r²SCAN+rVV10 predicts that an O atom (in C10H10O3Y; bonded to O and C; one of 2 alike) of the adsorbed product of the step O-Y(C5H5)2* + O3 → O-Y(C5H5)(C5H5O3)* (earlier: YCp3 binds at O-H and loses Cp as CpH) on α-cristobalite SiO2(101) with 4.9 single silanols per nm² (coverage 0.61 per nm²) (remark: the product may have lower forms) has an O–O bond length of 1.43 Å, an O-C bond distance of 1.45 Å and a height relative to the topmost heavy atom of the surface before adsorption of 1.4 Å.

r²SCAN+rVV10 gives a surface O atom (bonded to O and 3 La; 2.7 Å below the adsorbate-free surface's top heavy atom) beside reacted ClF3 (split into ClF2 (on La) and F (on La)) on (0001)-oriented hexagonal La₂O₃ with a hydroxylated surface carrying 10.0 OH sites per nm² (surface coverage 0.83 nm⁻²) (remark: one of several forms of this termination; the surface is metastable, as it has a lower form; other products may be lower) an O–O bond length of 1.46 Å, a minimum O–La bond length of 2.41 Å and a longest O–La bond length of 2.56 Å.

PBEsol at r²SCAN's lattice gives an O–W defect pair (Oᵢ–W_In) in bixbyite diindium trioxide in Ia-3, #206 (q = +3, point group C1) a d(O–O) at the defect of 1.455 Å.

r²SCAN+rVV10 gives an O atom (bonded to O, and to 2 Ga of the surface) of intact adsorbed O2 on bare, unpassivated (110) GaAs (surface coverage 0.74 nm⁻²) (remark: a bond of the surface opens) an O–O bond length of 1.50 Å, a distance from O to the nearest surface Ga atom of 1.91 Å, a max. O-Ga bond length (adsorbate-substrate) of 2.15 Å and a height relative to the topmost heavy atom of the surface before adsorption of -1.1 Å.